Simulation summary

Calculations on Li2BeB2O5 in C2/c, No. 15 with r2SCAN yield a field gradient Vzz (Li) of -0.22 ×10²¹ V/m², a field gradient's asymmetry (Li) of 0.75, a quadrupole coupling size (Li) of 0.212 MHz, a highest NQR line (Li) of 0.116 MHz, a field gradient Vzz (Be) of 0.093 ×10²¹ V/m² and a field gradient's asymmetry (Be) of 0.89.
With r2SCAN, we obtain for Ba6Pt3Bi in P21/m a field gradient Vzz (Bi) of -14.6 ×10²¹ V/m², a field gradient's asymmetry (Bi) of 0.54, a quadrupole coupling size (Bi) of 148 MHz and a highest NQR line (Bi) of 24.2 MHz.
Calculations on La2IrAgAl in P21/m, No. 11 with r2SCAN yield a field gradient Vzz (Ag) of 10.3 ×10²¹ V/m², a field gradient's asymmetry (Ag) of 0.27, a field gradient Vzz (Al) of -2.67 ×10²¹ V/m², a field gradient's asymmetry (Al) of 0.21, a quadrupole coupling size (Al) of 9.47 MHz and a highest NQR line (Al) of 2.81 MHz.
With r2SCAN, we obtain for KCa2NpO6 in R3, No. 146 a field gradient Vzz (K) of 2.17 ×10²¹ V/m², a field gradient's asymmetry (K) of 0.00, a quadrupole coupling size (K) of 3.16 MHz, a highest NQR line (K) of 1.58 MHz, a field gradient Vzz (Np) of 9.40 ×10²¹ V/m² and a field gradient's asymmetry (Np) of 0.00.
Calculations on wadeite (K2ZrSi3O9) with r2SCAN yield a field gradient Vzz (K) of 2.80 ×10²¹ V/m², a field gradient's asymmetry (K) of 0.00, a quadrupole coupling size (K) of 4.08 MHz, a highest NQR line (K) of 2.04 MHz, a field gradient Vzz (Zr) of -1.46 ×10²¹ V/m² and a field gradient's asymmetry (Zr) of 0.00.
With r2SCAN, we obtain for EuBiO2(NO3) in Cm, No. 8 a field gradient Vzz (Bi) of -38.5 ×10²¹ V/m², a field gradient's asymmetry (Bi) of 0.27, a quadrupole coupling size (Bi) of 393 MHz and a highest NQR line (Bi) of 65.0 MHz.
Calculations on Sr2Cu4AgSb3 in P-4m2, No. 115 with r2SCAN yield a field gradient Vzz (Sr) of 1.62 ×10²¹ V/m², a field gradient's asymmetry (Sr) of 0.13, a quadrupole coupling size (Sr) of 11.9 MHz, a highest NQR line (Sr) of 1.98 MHz, a field gradient Vzz (Ag) of 9.20 ×10²¹ V/m² and a field gradient's asymmetry (Ag) of 0.00.
With r2SCAN, we obtain for Fe6RhSi in P4/mmm, No. 123 a field gradient Vzz (Rh) of -0.38 ×10²¹ V/m², a field gradient's asymmetry (Rh) of 0.00, a field gradient Vzz (Si) of 0.20 ×10²¹ V/m² and a field gradient's asymmetry (Si) of 0.00.
With r2SCAN, we obtain for CaV2Al20 in Fd-3m, No. 227 a field gradient Vzz (Ca) of 0.00 ×10²¹ V/m², a field gradient Vzz (V) of -2.35 ×10²¹ V/m², a field gradient's asymmetry (V) of 0.00, a quadrupole coupling size (V) of 2.96 MHz and a highest NQR line (V) of 0.634 MHz.
Calculations on RhCuSi in P4/nmm with r2SCAN yield a field gradient Vzz (Si) of -0.41 ×10²¹ V/m² and a field gradient's asymmetry (Si) of 0.00.
With r2SCAN, we obtain for Ni3Sb5Te in P2/m, No. 10 a field gradient Vzz (Te) of -13.3 ×10²¹ V/m² and a field gradient's asymmetry (Te) of 0.74.
With r2SCAN, we obtain for Ba2Pt6InAl in R-3m a field gradient Vzz (Ba) of -6.37 ×10²¹ V/m², a field gradient's asymmetry (Ba) of 0.00, a quadrupole coupling size (Ba) of 36.3 MHz, a highest NQR line (Ba) of 18.2 MHz, a field gradient Vzz (In) of -22.9 ×10²¹ V/m² and a field gradient's asymmetry (In) of 0.00.
Calculations on AgTi3S6 in R-3 with r2SCAN yield a field gradient Vzz (Ag) of -1.71 ×10²¹ V/m², a field gradient's asymmetry (Ag) of 0.00, a field gradient Vzz (S) of 2.61 ×10²¹ V/m², a field gradient's asymmetry (S) of 0.28, a quadrupole coupling size (S) of 4.38 MHz and a highest NQR line (S) of 2.22 MHz.
Calculations on CaSn(H2PO2)6 in R-3, No. 148 with r²SCAN+rVV10 yield a field gradient Vzz (P) of 4.30 ×10²¹ V/m² and a field gradient's asymmetry (P) of 0.26.
Calculations on YbH2P2O7 in C2/c, No. 15 with r2SCAN yield a field gradient Vzz (H) of 2.32 ×10²¹ V/m², a field gradient's asymmetry (H) of 0.13, a quadrupole coupling size (H) of 0.161 MHz, a highest NQR line (H) of 0.126 MHz, a field gradient Vzz (P) of -5.90 ×10²¹ V/m² and a field gradient's asymmetry (P) of 0.75.
Calculations on Pd4Au5Bi in C2/m, No. 12 with r2SCAN yield a field gradient Vzz (Bi) of 63.3 ×10²¹ V/m², a field gradient's asymmetry (Bi) of 0.09, a quadrupole coupling size (Bi) of 646 MHz and a highest NQR line (Bi) of 108 MHz.
With r²SCAN+U, we obtain for KCeCu2Cl8 in P-1, No. 2 a field gradient Vzz (K) of -1.55 ×10²¹ V/m², a field gradient's asymmetry (K) of 0.26, a quadrupole coupling size (K) of 2.26 MHz, a highest NQR line (K) of 1.14 MHz, a field gradient Vzz (Cu) of -8.38 ×10²¹ V/m² and a field gradient's asymmetry (Cu) of 0.20.
With r²SCAN+rVV10, we obtain for CsHgAsS3 in P21/c, No. 14 a field gradient Vzz (Cs) of -3.42 ×10²¹ V/m², a field gradient's asymmetry (Cs) of 0.85, a quadrupole coupling size (Cs) of 0.284 MHz, a highest NQR line (Cs) of 0.056 MHz, a field gradient Vzz (As) of -19.6 ×10²¹ V/m² and a field gradient's asymmetry (As) of 0.32.
Calculations on Ba3CuGa4 in Pmmn, No. 59 with r2SCAN yield a field gradient Vzz (Cu) of -6.81 ×10²¹ V/m², a field gradient's asymmetry (Cu) of 0.52, a quadrupole coupling size (Cu) of 36.2 MHz and a highest NQR line (Cu) of 18.9 MHz.
With r²SCAN+U, we obtain for Tl2Nb6VCl18 in R-3, No. 148 a field gradient Vzz (Tl) of 0.29 ×10²¹ V/m², a field gradient's asymmetry (Tl) of 0.00, a field gradient Vzz (Nb) of -7.19 ×10²¹ V/m², a field gradient's asymmetry (Nb) of 0.03, a quadrupole coupling size (Nb) of 55.6 MHz and a highest NQR line (Nb) of 9.27 MHz.
With r²SCAN+rVV10, we obtain for C16H20O2P2 in P21/c, No. 14 a field gradient Vzz (P) of -9.28 ×10²¹ V/m², a field gradient's asymmetry (P) of 0.52, a field gradient Vzz (O) of 14.3 ×10²¹ V/m², a field gradient's asymmetry (O) of 0.27, a quadrupole coupling size (O) of 8.88 MHz and a highest NQR line (O) of 2.63 MHz.
Calculations on Ca8PtN4 in F-43m with r2SCAN yield a field gradient Vzz (Pt) of 0.00 ×10²¹ V/m², a field gradient Vzz (N) of -0.76 ×10²¹ V/m², a field gradient's asymmetry (N) of 0.00, a quadrupole coupling size (N) of 0.377 MHz and a highest NQR line (N) of 0.282 MHz.
With r²SCAN+rVV10, we obtain for Cs2PbS2 in P21/c a field gradient Vzz (Pb) of 23.2 ×10²¹ V/m² and a field gradient's asymmetry (Pb) of 0.85.
Calculations on BaCeCuS4 in P21/m, No. 11 with r2SCAN yield a field gradient Vzz (Ba) of 7.06 ×10²¹ V/m², a field gradient's asymmetry (Ba) of 0.17, a quadrupole coupling size (Ba) of 40.3 MHz, a highest NQR line (Ba) of 20.2 MHz, a field gradient Vzz (Cu) of -4.45 ×10²¹ V/m² and a field gradient's asymmetry (Cu) of 0.83.
Calculations on Sc8FeAg2 in C2/m with r2SCAN yield a field gradient Vzz (Fe) of -3.22 ×10²¹ V/m², a field gradient's asymmetry (Fe) of 0.32, a field gradient Vzz (Ag) of -8.05 ×10²¹ V/m² and a field gradient's asymmetry (Ag) of 0.26.
With r2SCAN, we obtain for Bi(SO3)F in P21/m, No. 11 a field gradient Vzz (Bi) of -21.2 ×10²¹ V/m², a field gradient's asymmetry (Bi) of 0.12, a quadrupole coupling size (Bi) of 216 MHz, a highest NQR line (Bi) of 36.0 MHz, a field gradient Vzz (S) of -21.5 ×10²¹ V/m² and a field gradient's asymmetry (S) of 0.09.
With r2SCAN, we obtain for Ba3In2Sn2 in C2/m, No. 12 a field gradient Vzz (In) of -2.90 ×10²¹ V/m², a field gradient's asymmetry (In) of 0.15, a quadrupole coupling size (In) of 54.1 MHz, a highest NQR line (In) of 9.00 MHz, a field gradient Vzz (Sn) of 16.5 ×10²¹ V/m² and a field gradient's asymmetry (Sn) of 0.90.
With r2SCAN, we obtain for Y3Co2Ga9 in Immm, No. 71 a field gradient Vzz (Co) of -0.67 ×10²¹ V/m², a field gradient's asymmetry (Co) of 0.70, a quadrupole coupling size (Co) of 6.84 MHz and a highest NQR line (Co) of 1.39 MHz.
Calculations on LaYBi2 in R-3m, No. 166 with r²SCAN+rVV10 yield a field gradient Vzz (La) of 0.61 ×10²¹ V/m², a field gradient's asymmetry (La) of 0.00, a quadrupole coupling size (La) of 3.03 MHz, a highest NQR line (La) of 0.649 MHz, a field gradient Vzz (Y) of -0.20 ×10²¹ V/m² and a field gradient's asymmetry (Y) of 0.00.
With r2SCAN, we obtain for ThPt2B2C in I4/mmm a field gradient Vzz (Th) of 4.02 ×10²¹ V/m², a field gradient's asymmetry (Th) of 0.00, a quadrupole coupling size (Th) of 302 MHz, a highest NQR line (Th) of 90.7 MHz, a field gradient Vzz (B) of -1.73 ×10²¹ V/m² and a field gradient's asymmetry (B) of 0.00.
With r²SCAN+rVV10, we obtain for C15H16AgN3O3S in P-1, No. 2 a field gradient Vzz (Ag) of 18.1 ×10²¹ V/m², a field gradient's asymmetry (Ag) of 0.64, a field gradient Vzz (S) of -20.1 ×10²¹ V/m², a field gradient's asymmetry (S) of 0.81, a quadrupole coupling size (S) of 33.7 MHz and a highest NQR line (S) of 18.6 MHz.
With r2SCAN, we obtain for Sr2SnGe in P21/m, No. 11 a field gradient Vzz (Sn) of -21.2 ×10²¹ V/m², a field gradient's asymmetry (Sn) of 0.66, a field gradient Vzz (Ge) of -11.5 ×10²¹ V/m², a field gradient's asymmetry (Ge) of 0.47, a quadrupole coupling size (Ge) of 54.4 MHz and a highest NQR line (Ge) of 8.91 MHz.